First-principles data

With GGA-PBE, we obtain for the GeSe2(1 1 0) surface [I-42d, No. 122] (15.0-Å-thick slab) an E_surf of 0.40 J/m2.
Calculations on the (110) surface of Na2Te [Fm-3m] (10.2 Å film) with GGA-PBEsol yield an E_surf of 0.29 J/m2.
Calculations on the (001) surface of Ruddlesden-Popper Ba2PbO4 [I4/mmm] (20.1 Å film) with SevenNet-l3i5+D3(BJ) (machine-learned potential) yield an E_surf of 0.71 J/m2.
Calculations on the ordered Ga0.4Al0.6P0.4As0.6(11-20) surface [R3m, No. 160] (5.9-Å-thick slab) with GGA-PBEsol yield an E_surf of 0.86 J/m2.
With LDA, we obtain for the (110) surface of rock-salt CsF [Fm-3m] (8.4 Å film) (remark: doubtful: it includes the strain energy of another functional's geometry) an E_surf of 0.33 J/m2.
Calculations on the orthorhombic NiGe(1 0 0) surface [Pnma, No. 62] (5.3-Å-thick slab) with GGA-PBE (remark: doubtful: it includes the strain energy of another functional's geometry) yield an E_surf of 1.53 J/m2.
With r²SCAN, we obtain for the AlH3(0 1 0) surface [Pnnm, No. 58] (7.3-Å-thick slab) (remark: doubtful: it includes the strain energy of another functional's geometry) an E_surf of 0.34 J/m2.
With optB88-vdW, we obtain for the ordered Hf0.5Ti0.5GeSi(1 1 0) surface [F222, No. 22] (4.3-Å-thick slab) (remark: doubtful: it includes the strain energy of another functional's geometry) an E_surf of 1.37 J/m2.
Calculations on the NiPdCo(11-20) surface [P3m1, No. 156] (6.5-Å-thick slab) with GGA-PBEsol yield an E_surf of 2.17 J/m2.
Calculations on the ordered ZnS0.6Se0.4(11-20) surface [R3m, No. 160] (3.8-Å-thick slab) with LDA yield an E_surf of 0.47 J/m2.
Calculations on the Co2Sb(1 0 0) surface [P4/nmm, No. 129] (9.3-Å-thick slab) with PET-OMat-S (machine-learned potential) yield an E_surf of 1.19 J/m2.
With MACE-MPA-0 (machine-learned potential), we obtain for the (010) surface of YNbO4 [P2/c] (10.8 Å film) (remark: doubtful: the result may have an error that comes from the set-up or the analysis) an E_surf of 1.09 J/m2.
With r²SCAN, we obtain for the MnP-type RhGe(0 0 1) surface (13.0-Å-thick slab) (remark: doubtful: it includes the strain energy of another functional's geometry) an E_surf of 1.61 J/m2.
With PBE+D3(BJ), we obtain for the CaHCl(11-20) surface [P63/mmc, No. 194] (5.8-Å-thick slab) (remark: doubtful: it includes the strain energy of another functional's geometry) an E_surf of 0.75 J/m2.
With r²SCAN, we obtain for the ordered InP0.5As0.5(0 0 1) surface [P213, No. 198] (3.7-Å-thick slab) an E_surf of 0.34 J/m2.
With LDA, we obtain for the ordered NbAs0.5P0.5(0 1 0) surface [Cm, No. 8] (8.5-Å-thick slab) (remark: doubtful: it includes the strain energy of another functional's geometry) an E_surf of 2.87 J/m2.